DFT results

Task: estimate the r2SCAN+rVV10 result for Li_Pd (site 2 of 3) in Zr3Pd4 (space group R-3) (sublattice concentration 1/16).
Answer: substitutional energy 1.21 eV

Task: estimate the r2SCAN+rVV10 result for Zn_Hg in HgCN2 (space group P2_1/c) (sublattice concentration 1/8).
Answer: a-axis lattice constant 5.462 Å, unit-cell parameter b 6.935 Å, c-axis lattice parameter 6.664 Å, average nearest-neighbor distance at the 2-coordinate dopant site 1.982 Å and ΔV_atom/V_atom -2.937 %

Task: estimate the PBEsol+D3(BJ) result for a (100) slab of Ag2SbS3 (space group Imm2) (film thickness 9.2 Å).
Answer: ionisation energy 5.53 eV

Task: estimate the DFT (r2SCAN) result for a thin film exposing the (010) face of Fe5Ni (t_film ≈ 15 Å, surface ∥ parent {110}_cubic, outermost Fe → Mn) (remark: doubtful: the result may owe much to the strain of another method's geometry).
Answer: net magnetization 2.48 μB per atom

Task: estimate the MACE-MPA-0 (machine-learned potential) result for As_S in ordered AgInS0.5Te1.5 (space group C2) (sublattice concentration 1/4).
Answer: substitutional energy 0.92 eV

Task: estimate the r2SCAN+SOC result for Cu_Zn in YZnGa (space group P6_3mc) (sublattice concentration 1/8).
Answer: average DOS within approximately ±0.4 eV of the Fermi level 0.269 states/eV per atom

Q: What does DFT (r2SCAN) give for Nb2VWC3 (space group R3m)?
A: The E_f is -0.41 eV/atom.

Q: What does hybrid DFT (HSE06) give for a (101) slab of tetragonal AgTaO3 (film thickness 6.4 Å)?
A: The ionisation energy is 7.00 eV.